## rearranged form of bare monoclinic HfO2(001), recoil ejection of Hf from the surface, PKA: Hf with 5 Hf–O bonds to the surface, depth from topmost atom: 0.92 Å, direction: outward normal, cell: 1.06 nm², temperature: 0 K
r2SCAN results
remark: on a coarse k-mesh that may miss the band edges
computed pre-kick E_gap of the slab: 4.29 eV

## the reaction RhO(EtCp)* → RhO* + (EtCp)* on Rh(211)
harmonic transition-state theory on optB88-vdW//rev-vdW-DF2 results
remark: the same calculation in rev-vdW-DF2 missed its lab check on barriers; the saddle has no imaginary mode on a rigid slab; the barrier may be far too high, as the path may not begin at the reactant's lowest pose
log10(k_rev/s⁻¹) at 300 °C, per site at unit coverages: 9.5

## amorphous ternary oxide containing indium and gallium in a mole ratio of 1 to 1, Ga atom (bonded to 5 O; 2.33 Å from the defect) at interstitial H (charge -1; as a hydroxyl; nearest metals Ga at 2.3 Å, In at 2.5 Å, In at 2.7 Å, In at 2.7 Å and In at 2.9 Å)
r2SCAN results
remark: such values missed their lab check; a learned potential made the glass; metals trap two of the electrons, and in HSE06 such forms are almost never as stable as charge +1
⁷¹Ga quadrupole coupling C_Q (eQV_zz/h): -16.8 MHz
asymmetry parameter η of the electric field gradient tensor: 0.44

## 2H-WS2, Bi_{W}
r2SCAN+rVV10 results
remark: a lower state may be missing; the spin is unsure
unpaired electron count at charge 0: 1
Bi local moment for q = 0 (PAW sphere): 0.03 Bohr magnetons

## reaction SiCl(NH2)3(g) + e⁻ → SiCl(NH2)2⁺(g) + NH2(g) + 2e⁻
B2GP-PLYP-D3(BJ)//ωB97X-D3(BJ) results
remark: not checked against measurements
0 K thermochemical threshold energy: 10.84 eV

## fcc Ir(100) with one adsorbed S atom per cell, 118 Å² surface cell
r2SCAN results
average Ir-S bonding distance, added atoms to substrate atoms: 2.40 Å

## the aqueous cleavage of the Ta-O bond of TaO(OH)2-OTaO(OH)2 (a cluster model of Ta2O5) by HCl, 3 further explicit waters, etchant at 1 mol/L, its parts already together, a path on which the metal first binds the new group
ωB97M-V/SMD//B3LYP-D4 results
remark: this method missed its lab check; includes the metal's uptake of water; the metal may hold too few waters; forms with a further bridge, which can be much lower, were left out
free energy of the pre-reaction complex with respect to the isolated reactants at 25 °C: -92.5 kJ/mol
G_rel of the 1st TS (forming Ta–Cl bond, 25 °C, zero at separated reactants): -57.1 kJ/mol
Gibbs free energy of the intermediate (bond intact, new non-water ligand on the metal) relative to the separated reactants at 25 °C: -91.2 kJ/mol
product-complex free energy at 25 °C, referenced to the free reactants: -67.6 kJ/mol

## thermal ALD of RuAl on Al-terminated RuAl(100) from RuCp2, then Al(CH3)3, doses: 10 Pa for 2 s then 100 Pa for 10 s, with 5 s purges
a mean-field microkinetic model on RPBE//rev-vdW-DF2 (worse than guessing on published processes) results
remark: this model missed its lab check; the model has no sink for the precursor's carbon, so any that stays limits growth; no growth of RuAl, with solid C favoured; that may be false, as this functional puts deposition too far uphill; not yet steady
net growth per cycle of aluminum at a deposition temperature of 200 °C: 0.00 atoms/nm²
net growth per cycle of ruthenium at a deposition temperature of 200 °C: 0.00 atoms/nm²

## the aqueous equilibrium [Si(C2H4NO2)(OH)3] + C2H5NO2 ⇌ [Si(C2H4NO2)2(OH)2] + H2O, ligand, in any protonation state: glycinate
LC-ωPBE-D3(BJ)/SMD//B3LYP-D4 with no outer waters results
remark: not checked against measurements, and ωB97M-V/SMD's mean absolute error on binding constants is 8.1 log units
base-10 logarithm of the equilibrium constant at 25 °C: 2.4

## gaseous SiMe(NHMe)⁺, doublet, cation of: methyl(methylamido)silicon
ωB97X-D3(BJ) results
ZPE correction: 2.511 eV

## *SiHI3 → *SiI3 + *H on CoSi2(111) (Si-terminated)
harmonic transition-state theory on rev-vdW-DF2 results
remark: this method missed its lab check on barriers; the saddle is mainly another motion than the bond's breaking
log10 of the rate constant of the forward reaction in s⁻¹ at 200 °C: 10.4
log10 of the rate constant of the forward reaction in s⁻¹ at 300 °C: 10.8
log10 of the rate constant of the forward reaction in s⁻¹ at 400 °C: 11.1
log10(k_rev/s⁻¹) at 300 °C, per site at unit coverages: 0.1
log10 of the reactive sticking coefficient at 300 °C: -1.2

## Al3Sc [Pm-3m], Pd migration by the vacancy mechanism, on Al's site, paired with a vacancy of Al
optB86b-vdW on r2SCAN geometries results
remark: not checked against measurements; activation energies built on it missed their lab check
migration energy for three-dimensional diffusion: 1.30 eV
highest saddle-point energy for solute jumps, relative to the most stable solute–vacancy pair: 1.30 eV

## bare Ru(0001) surface, reaction MoO2Cl2 → MoO2Cl* + Cl* at a full inhibitor layer of trimethoxy(propyl)silane (bound by Si(nPr)(OMe)3 → SiC6H15O3* + ½ H2; 1.9 per nm²), A = 1.57 nm² per cell
r2SCAN+rVV10 results
remark: not checked against measurements; the inhibitors move aside, over an unknown barrier
reaction energy from the separated reactants to the adsorbed products: -3.04 eV

## ZrO2 in the tetragonal P42/nmc structure with Sr replacing 3.12% of the cations, charge-balanced by vacancies on 1.56% of the O sites, epitaxially strained to the (001) plane of the polar phase at -1% biaxial strain, in its own lowest-energy orientation, single Zr31SrO63 SQS
LDA results
remark: the same calculation in r2SCAN+rVV10 missed its lab check
mean strain-clamped static permittivity, electronic plus ionic: 40.1
static permittivity normal to the film at fixed strain, with its fourfold axis in the film's plane: 51.0
lowest eigenvalue of the clamped static dielectric tensor: 21.9
intermediate principal static dielectric constant (strain-clamped): 45.0
maximum principal static dielectric constant, strain-clamped: 53.2

## bare Mo(110) surface, 1,3-diisopropylimidazol-2-ylidene adsorbed, 1.12 nm² supercell, gas pressure 10 Pa
transition-state theory on optB88-vdW//r2SCAN+rVV10 results
remark: not checked against measurements
log10 of the equilibrium fractional coverage by the intact molecule at 250 °C, ignoring reactions: 0.0

## amorphous Al2O3/amorphous In3GaZn2O8 heterostructure, O vacancy with added 2 H (charge +4; 2.0 Å into the amorphous In3GaZn2O8 from the interface; nearest its centre are H at 1.1 Å, O at 1.1 Å and H at 1.3 Å) in a stack
PBEsol on HSE06 geometries results
remark: atoms' shifts narrowly missed their lab check; one small model of the interface; includes a wider rearrangement of the stack; the passivant doesn't stay bonded at the defect
initial-state In 3d binding energy shift due to the defect, for a single atom 2.9 Å from the defect centre: 1.46 eV
initial-state O 1s binding energy shift due to the defect, for a single atom 3.1 Å from the defect centre: 0.45 eV
initial-state In 3d binding energy shift due to the defect, for a single atom 3.2 Å from the defect centre: 0.75 eV
initial-state In 3d binding energy shift due to the defect, for a single atom 3.3 Å from the defect centre: 0.79 eV
defect-induced initial-state O 1s binding-energy shift for one atom 3.5 Å from the defect center (lower-valued of 2 site types at that distance): 0.72 eV
defect-induced O 1s BE shift without final-state effects (one atom 3.5 Å from the defect center, higher signed value of the 2 site types there): 1.27 eV

## regular Si-Si bond with added F near the interface of nitrided SiO2 on Si(001), Si side of interface 1, d = 1.2 Å
HSE06 results
remark: one site in one model; not checked against measurements
binding energy relative to an isolated F atom with the Fermi level at the Si valence band maximum (positive = bound): 4.67 eV
binding energy relative to an isolated F atom with the Fermi level at Si midgap (positive = bound): 4.10 eV
Eb vs. free F atom (EF = EC of Si, positive if bound): 4.06 eV

## InGaZnO4 (amorphous, quench rate = 270 K/ps), O atom (neighbours Ga at 1.86 Å (which has 4 O), In at 2.15 Å (6 O), In at 2.35 Å (6 O), In at 2.45 Å (6 O)), defect-free, melt-quenched sample 1, broadened by 1 eV, energy scale aligned to the experimental peak of ZnO
r2SCAN with half a core hole results
remark: not checked against measurements; a learned potential made the glass
O K-edge XANES peak height (absolute cross section, peak 1 of 5): 1.23 Mb
O K-edge absorption cross section at the 2nd of 5 peaks: 0.87 Mb
oxygen K-edge X-ray absorption cross section at peak 3 of 5: 0.84 Mb
oxygen K-edge X-ray absorption cross section at peak 4 of 5: 0.59 Mb
oxygen K-edge X-ray absorption cross section at peak 5 of 5: 0.50 Mb

## cobalt at the coincidence-lattice interface between the (001) faces of Cu and TiN, 0.83 nm² of interface per solute atom, surface cell ratio 13:9, relative rotation 33.7°, residual TiN strain 1.5% / 1.5%
PBEsol results
remark: not checked against measurements; an idealized interface, with no sites tried inside the TiN
energy change on moving the solute from a substitutional site in bulk Cu to the most stable segregation site: -0.59 eV

## Al3Zr [I4/mmm, no. 139], Zr randomly substituted for Al, D0₂₃-type, 2.9 in every 100 lattice sites, corresponding to 4% of the aluminum sites
PBEsol results
minimum interatomic distance r_min for Zr-Zr pairs: 2.90 Å
minimum interatomic distance r_min for Zr-Al pairs: 2.74 Å
minimum interatomic distance r_min for Al-Al pairs: 2.73 Å

## the first transition state in the aqueous oxidation of the Si-Si bond of SiH-Si at a corner of a ten-atom cage cut from silicon and capped with H, as on a (111) face (a cluster model of silicon) by HO2⁻, 3 further explicit waters, etchant at 1 mol/L, multistep oxidation; at this point: Si-O forms
B3LYP-D4/C-PCM results
interatomic distance r(Si-Si) for the bond to the departing group: 2.345 Å
modulus of the imaginary frequency ωi: 71 cm^-1

## an isolated pair of neutral Ga and Ir atoms, lowest electronic state found, head-on collision, by centre-of-mass energy
scalar-relativistic ωB97M-V results
remark: not checked against measurements; lacks spin-orbit coupling, which matters here
classical turning point at 1 eV: 1.798 Å
classical turning point at 3 eV: 1.724 Å
classical turning point at 10 eV: 1.575 Å
classical turning point at 30 eV: 1.376 Å
classical turning point at 100 eV: 1.122 Å

## elementary step SiH3N(C(CH3)(NCH(CH3)2))(CH(CH3)2)* → SiH3* + iPr-AMD* over Co(0001), iPr-amd: N,N'-diisopropylacetamidinate
harmonic transition-state theory on rev-vdW-DF2 results
remark: this method missed its lab check on barriers; the path may rise further; it probably has a faster way to split; only an estimate, as no saddle converged; further bonds break past the saddle
log10 of the rate constant of the forward reaction in s⁻¹ at 200 °C: 8.4
log10 of the rate constant of the forward reaction in s⁻¹ at 300 °C: 8.8
log10 of the rate constant of the forward reaction in s⁻¹ at 400 °C: 9.2
log10(k_rev/s⁻¹) at 300 °C, per site at unit coverages: -9.8
log10 of the reactive sticking coefficient at 300 °C: -4.5

## fourth transition state in the aqueous cleavage of the Si-N bond of Si(NHSiH3)2F-NHSiH3 (a cluster model of silicon nitride) by water (helped by NH4⁺), 3 further explicit waters, etchant at 1 mol/L, associative path; at this point: Si-N breaks
ωB97M-V/SMD//B3LYP-D4 results
Si-N WBO (bond to leaving group): 0.16
central Si atomic charge (IAO): 1.84 e
IAO charge on the leaving N: -0.99 e

## regular In–O bond near the interface between amorphous InGaZn4O7 and amorphous Al2O3 on top of it, 2.0 Å into the amorphous InGaZn4O7 from interface 2, total charge 0, reaction: among the atoms of In-O + HF, a step that breaks In-O, Zn-F, Zn-O, Zn-O, O-H and Al-O and forms In-F, Zn-O, Zn-O, Zn-F, O-Al, Al-O and O-H
r2SCAN + transition-state theory with a kT/h prefactor results
remark: one path at one site in one model; a more direct path may be much lower; not checked against measurements
base-10 logarithm of the zero-point-corrected forward rate in s⁻¹ at 125 °C: 8.0
base-10 logarithm of the zero-point-corrected forward rate in s⁻¹ at 400 °C: 10.2
log10 of the ZPE-corrected reverse rate constant in s⁻¹ at 125 °C: 1.4
log10 of the ZPE-corrected reverse rate constant in s⁻¹ at 400 °C: 6.3

## vacuum-separated ZrO2 (111) slab containing 3 cation layers and constructed from the monoclinic structure (space group P21/c), before adsorption
one-shot HSE06 on r2SCAN+rVV10 orbitals and geometries results
remark: not checked against measurements
surface energy σ (mean of both faces): 1.2 J m-2
energy with respect to the bulk monoclinic (P21/c) phase: 631.1 meV per cation

## dissociative electron attachment to gas-phase CHFClBr yielding CHFCl⁻ + Br
PBE0-D3(BJ)//ωB97X-D3(BJ) results
remark: not checked against measurements
0 K thermochemical threshold energy: 1.77 eV

## *SiHF2 → *SiF2 + *H on TaSi2(10-12) (Si-terminated)
harmonic transition-state theory on RPBE//rev-vdW-DF2 results
log10 of the rate constant of the forward reaction in s⁻¹ at 200 °C: 10.7
log10 of the rate constant of the forward reaction in s⁻¹ at 300 °C: 11.2
log10 of the rate constant of the forward reaction in s⁻¹ at 400 °C: 11.5
log10(k_rev/s⁻¹) at 300 °C, per site at unit coverages: 9.4

## product complex for the gas-phase ligand-exchange reaction IrF6 + Al(CH3)3 → Ir(CH3)F5 + Al(CH3)2F, quartet electronic state
ωB97M-V//ωB97X-D3(BJ) results
remark: not checked against measurements; strong spin-orbit coupling is left out
relative enthalpy ΔH at 298 K (isolated reactants taken as zero): -516.3 kJ/mol

## tetragonal Hf0.5Zr0.5O2 (P42/nmc) whose cation sites are 6.25% Al and 6.25% Sc and whose O sites are 3.12% vacant for charge compensation, relaxed lattice parameters and positions (zero stress), one Hf14Zr14Al2Sc2O62 SQS, no configurational averaging
r2SCAN+rVV10 results
remark: the tetragonal cell is distorted, and is tetragonal only on average
average QTAIM atomic charge of Al: 2.58 e
average QTAIM atomic charge of Hf: 2.73 e
average QTAIM atomic charge of Zr: 2.69 e
average QTAIM atomic charge of Sc: 2.13 e
average QTAIM atomic charge of O: -1.38 e

## Mg-doped wurtzite BeO with Mg on 4.17% of cation sites, zero stress, one Be46Mg2O48 special quasirandom structure (SQS), single-domain
r2SCAN+rVV10 results
remark: not checked against measurements
33 component of the piezoelectric strain tensor d: 1.3 pm/V
31 component of the piezoelectric strain tensor d: -0.7 pm/V
15 component of the piezoelectric strain tensor d: -0.6 pm/V
d33,f (clamped film, along c): 1.03 pm/V

## the gas-phase reaction In(NHtBu)3 → In(NHtBu)2 + NHtBu
a collision-limit estimate on ωB97M(2)//PBE0-D3(BJ) results
remark: not checked against measurements
upper limit of log10 k∞ (k∞ in s⁻¹) at 200 °C: -10.8
upper limit of log10 k∞ (k∞ in s⁻¹) at 300 °C: -5.3
upper limit of log10 k∞ (k∞ in s⁻¹) at 400 °C: -1.5